formula & system & theory & remark & result \\
\hline
a free-standing (-101) film of 8 cation layers cut from monoclinic (P21/c) Hf0.5Zr0.5O2 & Hf and Zr in alternate planes, in-plane lattice relaxed, with areas as cut, bare & r2SCAN+rVV10 & not checked against measurements & ⟨M–O⟩ bond length of 2-coordinated surface O atoms 1.99 Å; mean Bader charge q$_{B}$ of μ_2-O at the surface -1.28 e; ⟨M–O⟩ bond length of 3-coordinated surface O atoms 2.10 Å; mean Bader charge q$_{B}$ of μ_3-O at the surface -1.30 e \\
unsupported (001) nanosheet comprising 6 cationic layers of m-HfO$_{2}$ (P21/c) & ε$_{∥}$ = -3% (biaxial), no surface passivation & r2SCAN+rVV10 & not checked against measurements & ⟨M–O⟩ bond length of 2-coordinated surface O atoms 2.00 Å; mean Bader charge q$_{B}$ of μ_2-O at the surface -1.27 e; ⟨M–O⟩ bond length of 3-coordinated surface O atoms 2.04 Å; mean Bader charge q$_{B}$ of μ_3-O at the surface -1.27 e; ⟨M–O⟩ bond length of 4-coordinated surface O atoms 2.21 Å; mean Bader charge q$_{B}$ of μ_4-O at the surface -1.35 e \\